DFT results

| Crystal | Symmetry | Case | Functional | Remark | Result |
|---|---|---|---|---|---|
| Ge$_{2}$MoCrTe$_{6}$ | - | 2D sheet, isotropic in-plane strain of -1% | DFT (PBE) | - | maximum local spin moment 3.125 μ_B; E$_{strain}$ 1.915 meV/atom; mean in-plane stress (σ$_{xx}$ + σ$_{yy}$)/2 (negative in compression) -0.650 N/m |
| Co-Fe-Cd compound Co$_{2}$FeCd | Fm$\bar{3}$m, #225 | lattice parameters set to Co$_{2}$FeAl values | SevenNet-0 (machine-learned potential) | - | VRH shear modulus G 44.69 GPa; Hill-averaged Young's modulus 128.6 GPa; C$_{11}$ 353.7 GPa; C$_{12}$ 348.1 GPa; C$_{44}$ 135.7 GPa; VRH Poisson's ratio 0.439 |
| thallium oxide (Tl$_{4}$O$_{3}$) | P2$_{1}$/m, #11 | - | SevenNet-l3i5 (machine-learned potential) | doubtful: it includes the strain energy of another functional's geometry | ΔH$_{f}$ -0.64 eV per atom |
| Al$_{6}$N$_{5}$Sb | Cm, #8 | - | PET-OMat-S (machine-learned potential) | - | compression modulus 98 GPa |
| ordered Ge$_{0.7}$Si$_{0.3}$ | R3m, #160 | - | GFN1-xTB (tight binding) | doubtful: the gap is so narrow that the bands may be inverted | directional harmonic mean hole mass ⟨1/m$_{h}$*⟩⁻¹ 0.089 m0 |
| rock-salt ScN | - | (001) in-plane biaxial strain of -1% | DFT (PBEsol) | - | mean density of states in a window of roughly ±0.2 eV centred on E$_{F}$ 0.033 states/eV per atom; E$_{strain}$ 3.655 meV/atom; average of the two in-plane principal stresses (tension taken as positive) -5.109 GPa |
| pyrite-type CdS2 | Pa-3 | +1% uniaxial strain along [111] | DFT-LDA | - | theoretical bandgap energy 0.94 eV |
| Cs3Cl2Br | Immm | - | PET-MAD-S 1.6 (machine-learned potential) | without LO-TO splitting | maximum zone-center phonon frequency (no LO-TO splitting) 114 cm⁻¹ |
| bcc Nb | - | (001) in-plane biaxial strain of -1% | DFT (PBEsol) | - | mean density of states in a window of roughly ±0.2 eV centred on E$_{F}$ 1.472 states/eV per atom; average v$_{F}$ 5.742 10⁵ m/s; E$_{strain}$ 2.721 meV/atom; average of the two in-plane principal stresses (tension taken as positive) -2.435 GPa |
| Nb3N5 | Cmcm | +2.4% uniaxial strain along [100] | DFT (PBE) | - | V/N 13.1 Å³/atom |
| SnSb2Te4 | - | sheet, +1.5% biaxial strain in its plane | PET-MAD-S 1.6 (machine-learned potential) | - | E$_{strain}$ 2.525 meV/atom; mean in-plane stress (σ$_{xx}$ + σ$_{yy}$)/2 (negative in compression) 1.129 N/m |
| Cu-Ga-Al compound Cu$_{2}$GaAl$_{2}$ | P3m1, #156 | - | MACE-MPA-0 (machine-learned potential) | - | C$_{44}$ 35.91 GPa |
| TaNSe | C2/m | - | r2SCAN meta-GGA | - | CBM effective mass 0.80 m0 |
| lanthanum scandium aluminum oxide (LaScAl$_{2}$O$_{6}$) | P4/mmm, #123 | - | DFT (PBE) | - | V/N 10.4 Å³/atom |
| ordered WSe$_{1.5}$Te$_{0.5}$ | P2$_{1}$/m, #11 | - | PET-OMat-S+D3(BJ) (machine-learned potential) | - | compression modulus 52 GPa |
| bismuth telluride (Bi$_{8}$Te$_{9}$) | R$\bar{3}$m, #166 | (0001) in-plane biaxial strain of +2% | PET-OMAD-S+D3(BJ) (machine-learned potential) | - | E$_{strain}$ 2.910 meV/atom; average of the two in-plane principal stresses (tension taken as positive) 0.722 GPa |